According to r2SCAN, Bi₃SbO₂S₄ in Cm has a ρ_calc of 6.361 g/cm³, a mean NN distance of 2.387 Å, a length of lattice vector a of 11.15 Å, a lattice parameter b of 4.106 Å, a unit-cell parameter c of 10.58 Å and a cell angle beta (conventional cell) of 101.5 °.